Simulation summary

gas-phase dissociative ionization e⁻ + CrO2(OH)(OtBu) → CrO2(OH)⁺ + OtBu + 2 e⁻ / B2GP-PLYP-D3(BJ)//ωB97X-D3(BJ) (remark: not checked against measurements) / 0 K thermochemical limit for the reaction 13.28 eV
gas-phase dissociative electron attachment e⁻ + Hf(OMe)4(NMe3) → Hf(OMe)3(NMe3)⁻ + OCH3 / B2GP-PLYP-D3(BJ)//ωB97X-D3(BJ) (remark: not checked against measurements) / 0 K thermochemical limit for the reaction 5.33 eV
gas-phase ion-pair formation e⁻ + SbCl2(NEtMe) → SbCl2⁻ + NEtMe⁺ (rearranged) + e⁻ / PBE0-D3(BJ)//ωB97X-D3(BJ) (remark: not checked against measurements; a ground state's spin is unsure) / 0 K thermochemical limit for the reaction 5.76 eV
gas-phase ion-pair formation e⁻ + Bi(NMe2) → Bi⁻ + NMe2⁺ (rearranged) + e⁻ / B2GP-PLYP-D3(BJ)//ωB97X-D3(BJ) (remark: not checked against measurements; a ground state's spin is unsure) / 0 K thermochemical limit for the reaction 6.30 eV
gas-phase dissociative electron attachment e⁻ + Zr(NMe2)3(OSiH3) → Zr(NMe2)2(OSiH3) + NMe2⁻ / PBE0-D3(BJ)//ωB97X-D3(BJ) (remark: not checked against measurements) / 0 K thermochemical limit for the reaction 3.24 eV
the gas-phase dissociative electron attachment e⁻ + GaMe2(tBu) → GaMe(tBu) + CH3⁻ / CCSD(T)//ωB97X-D3(BJ) (remark: not checked against measurements) / 0 K thermochemical limit for the reaction 3.16 eV
gas-phase dissociative electron attachment e⁻ + SbH2(OtBu) → SbH2 + OtBu⁻ / ωB97M-V//ωB97X-D3(BJ) (remark: not checked against measurements) / 0 K thermochemical limit for the reaction 0.92 eV
electron-impact cracking of Mn(SiH3)(CO)5 gas to Mn(CO)5⁺ + SiH3 + 2e⁻ / PBE0-D3(BJ)//ωB97X-D3(BJ) (remark: not checked against measurements; the double hybrid and the other functionals disagree) / 0 K thermochemical limit for the reaction 10.11 eV